First-principles data

RPBE//r²SCAN+rVV10 predicts that the etch step *Ti + *OH + HF(g) + H2O(g) → *Ti-F + H2O(g) + H2O(g) (HF turning OH into H2O, with H2O as the proton's relay) on hydroxylated anatase-phase TiO2(001) at a terminal OH density of 4.7 nm⁻² (1.28 nm² supercell) (remark: not checked against measurements) has a co-adsorption energy of both molecules before reaction (negative if bound) of -0.84 eV. scalar-relativistic MP2 gives a pair of neutral Br and Ru atoms in vacuum (different orbitals for different spins, lowest state found) (remark: unlike r2SCAN's) a net number of unpaired spins (1.5 Å apart) of 1. r2SCAN predicts that the (110) antiphase boundary in InAs (F-43m, No. 216) (after lateral sliding from ideal registry, at +3% strain along the plane normal, accounting for work done against the constant tensile load) has an expansion normal to the fault of 0.054 Å. optB88-vdW//r²SCAN+rVV10 predicts that the reaction MoO2Cl2 → MoOCl2* + O* at a full inhibitor layer of methanethiol (bound by MeSH → CH3S* + ½ H2; 7.8 per nm²), less one molecule per cell, on bare Mo(110) surface (surface cell area 1.54 nm²) (remark: not checked against measurements; the inhibitors move aside, over an unknown barrier) has a reaction energy (from the separated reactants to the adsorbed products) of -2.37 eV. HSE06 on r²SCAN geometries gives an O atom (bonded to 2 In, 1 Ga and 1 Zn; 2.96 Å from the defect) at an O vacancy (charge +2; the missing O was bonded to 3 In and 1 Ga; nearest metals Ga at 2.2 Å, In at 2.2 Å, In at 2.3 Å, In at 2.6 Å and Ga at 3.4 Å) in amorphous InGaZnO4 (a-InGaZnO4) (remark: such values missed their lab check; a learned potential made the glass) a quadrupole coupling C_Q of ¹⁷O of 1.33 MHz. r2SCAN predicts that a nearest-neighbor V(O)–Cl(O) pair in alpha-Al2O3 (R-3c, No. 167) (most stable geometry for each charge state) (remark: the pair may not be bound; not checked against measurements) has a relaxation volume (charge +2, Fermi level at the valence band top) of 13.7 Å³ and a relaxation volume (charge +2, Fermi level at the conduction band bottom) of 29.6 Å³. scalar-relativistic PBE0 gives an isolated pair of neutral P and Tl atoms (lowest electronic state found, relative to the separate atoms) (remark: not checked against measurements; lacks spin-orbit coupling, which matters here) an interaction energy (1.6 Å apart) of 9.512 eV, an interaction energy (1.8 Å apart) of 3.002 eV, an interaction energy (2 Å apart) of 0.271 eV, an interaction energy (2.2 Å apart) of -1.102 eV and an interaction energy (2.4 Å apart) of -1.547 eV. harmonic transition-state theory on RPBE//rev-vdW-DF2 gives the reaction cyclo[CH2CH2CH2CH2CH]* → cyclo[CH2CH2CH2CHCH]* + H* on Si-terminated TiSi(210) (axes b < c < a) a log10 of the forward rate constant in s⁻¹ (200 °C) of 7.3, a log10 of the forward rate constant in s⁻¹ (300 °C) of 8.3, a log10 of the forward rate constant in s⁻¹ (400 °C) of 9.0 and a log10 of the backward rate constant in s⁻¹ (300 °C, per site at unit coverages) of 8.6. HSE06-D3(BJ)//r²SCAN+rVV10 with a ωB97M-V cluster correction gives the etch step (*Si)(*SiH)2SiH + HBr(g) → (*Si)(*SiH)2SiBr + H2(g) (HBr replacing H) on Si(110) with a monolayer of H (one on each outermost Si atom) (cell area 1.25 nm²) (remark: r2SCAN+rVV10 missed its lab check on barriers) an activation barrier (from the adsorbed state) of 1.38 eV, a transition-state energy (relative to the separated reactants) of 1.26 eV and a reverse barrier (from the adsorbed products) of 1.44 eV. PBEsol gives wz-Al0.67Sc0.33N with a cation-site Y concentration of 12.5% (zero stress, single Al26Sc16Y6N48 SQS, homogeneous polarization switching via the nonpolar h-BN-like phase) (remark: not checked against measurements) a switching barrier of 59.9 meV per formula unit and an energy of the reversed state relative to the start, with the dopants left in place of 7.3 meV per formula unit. rev-vdW-DF2 predicts that SiOCH3(ads) → CH3O(ads) + Si(ads) on Si-terminated TaSi2(10-12) has a O-Si distance in the transition state (breaking bond) of 1.82 Å, a magnitude of the transition state's imaginary frequency (rigid slab) of 75 cm-1, a net Bader charge on the adsorbate in the transition state of -0.54 e and a zero-point correction to the forward barrier of -0.02 eV. optB88-vdW//r²SCAN+rVV10 gives the reaction [C6H6N]* + MoO2Cl2 → Cl* + [C6H6N]MoO2Cl at a full inhibitor layer of aniline (bound by aniline → C6H6N* + ½ H2; 4.5 per nm²) on bare TiN(100) (1.78 nm² cell) (remark: not checked against measurements; in the adsorbed product the ligand only bridges to the surface) a reaction energy (from the separated reactants to the adsorbed products) of -1.43 eV. HSE06 gives Mg on Zn's site next to a vacancy of Zn in wurtzite ZnO (P63mc) (charge -1, spin 1/2, about Cs symmetry, nucleus: Mg with 4 O at 1.88 to 1.98 Å, part of the defect, 3.36 Å from the atom with the most spin) a quadrupole coupling eQVzz/h of ²⁵Mg of -6.99 MHz, a field-gradient asymmetry η of 0.18 and a net spin on the atom (in its Voronoi cell) of -0.001 electrons. ωB97M-V/C-PCM//B3LYP-D4 predicts that the H3PO4-aided aqueous reaction of water with the SiO2 model cluster Si(OSiH3)2(OH)-OSiH3 that breaks the Si–O bond (explicit solvation by 3 further H2O, 1 mol dm⁻³ etchant, by an associative mechanism) (remark: this method missed its lab check; the change with temperature is unreliable) has a log10 of the Eyring rate per bond in s⁻¹ (80 °C, 1 mol/L of etchant) of 0.8 and a log10 of the Eyring rate per bond in s⁻¹ (160 °C, 1 mol/L of etchant) of 0.9. PBEsol on r²SCAN geometries predicts that Ti migration by the interstitial mechanism in TaC (Fm-3m) (remark: not checked against measurements) has a migration barrier (in all three dimensions) of 0.60 eV and a solution energy at the highest saddle (against bulk Ti) of 9.61 eV. LDA predicts that a 5-layer stack of MoS2 in AbA BcB AbA BaB AcA stacking (sites lettered from the bottom, anions in capitals) (remark: not checked against measurements) has a mean electrostatic potential at layer 2's atoms minus layer 1's (from the bottom) of -65.9 mV, a mean electrostatic potential at layer 3's atoms minus layer 2's (from the bottom) of 78.0 mV, a mean electrostatic potential at layer 4's atoms minus layer 3's (from the bottom) of 0.0 mV and a mean electrostatic potential at layer 5's atoms minus layer 4's (from the bottom) of -93.8 mV. ωB97M-V with measured sublimation enthalpies and rev-vdW-DF2's formation energy of the solid gives the reaction Co(EtCp)2(g) + 2 SiH3N(CH3)2(g) → CoSi2(s) + 2 cyclo[C(CHCH3)CHCHCHCH](g) + 2 HN(CH3)2(g) + 3 H2(g) (remark: this method missed its lab check) a reaction enthalpy at 298 K of 0.59 eV. B2GP-PLYP-D3(BJ)//ωB97X-D3(BJ) predicts that the gas-phase dissociative ionization e⁻ + Hf(OEt)4 → Hf(OEt)3⁺ + OEt + 2 e⁻ (remark: not checked against measurements; a structure keeps a stray imaginary mode) has a thermochemical threshold energy at 0 K of 10.91 eV. HSE06 on r²SCAN geometries gives the 42 Zn atoms in In-Ga-Zn oxide (amorphous, 1:3:6 metal atomic ratio) (pristine, quenched model 4) (remark: such values missed their lab check; a learned potential made the glass) a mean size of the quadrupole coupling C_Q of ⁶⁷Zn (over all) of 23.4 MHz, a mean size of the quadrupole coupling C_Q of ⁶⁷Zn (over the 33 bonded to 4 O) of 23.4 MHz and a mean size of the quadrupole coupling C_Q of ⁶⁷Zn (over the 7 bonded to 5 O) of 19.3 MHz. r2SCAN gives C (Fd-3m, No. 227) ((111)[-1-12] shear loading, all other σij = 0) a strain normal to the plane (at 21% shear strain) of 2.6 %, a strain normal to the plane (at 24.5% shear strain) of 3.8 %, a strain normal to the plane (at 26.2% shear strain) of 4.9 %, a strain normal to the plane (at 27.1% shear strain) of 5.3 % and a strain normal to the plane (at 27.6% shear strain) of 5.6 %. optB86b-vdW on r²SCAN geometries gives Cu diffusion by exchange with a vacancy in NbC (Fm-3m, No. 225) (substitutional on the Nb site, paired with a Nb vacancy, chemical potentials limited by the elemental phases or spontaneous vacancy formation, competing compounds neglected) (remark: the same calculation in r2SCAN missed its lab check; diffusion in real samples may be far faster) an activation energy of diffusion with equilibrium vacancies (Nb-rich) of 7.46 eV and an activation energy of diffusion with equilibrium vacancies (C-rich) of 7.34 eV. r²SCAN + Boltzmann transport with a constant mean free path gives BaAs3 (C2/m, No. 12) (structure relaxed with r2SCAN, axes chosen so that a > b > c) (remark: this method missed its lab check; without dispersion, so weakly bound layers or chains may lie too far apart; its Fermi surface is small, so slight doping could change this greatly; it has a gap, or nearly one, in some functional, so may be no metal; so anisotropic that a polycrystal's value can lie far from the mean) an ordinary weak-field Hall coefficient at 295 K (negative if electron-like) (averaged over directions) of -320 ×10⁻¹⁰ m³/C. r²SCAN with HSE06 band edges predicts that Mn on C's site in 4H-SiC (P63mc) (on the 2a site with 4 Si neighbours at a mean 1.89 Å) (remark: less sure for a partly filled d or f shell; the host's gap may be too narrow; this method missed its lab check) has a transition level above valence band (+2/+1) of 1.35 eV, a transition level below conduction band (+2/+1) of 1.79 eV, a transition level above valence band (+1/0) of 2.05 eV, a transition level below conduction band (+1/0) of 1.08 eV, a transition level above valence band (0/-1) of 2.68 eV and a transition level below conduction band (0/-1) of 0.46 eV. r²SCAN-D4//PBE0-D3(BJ) gives the gas-phase reaction SiMe3(CF3) → SiMe3 + CF3 a bond dissociation enthalpy at 298 K of 358.6 kJ/mol.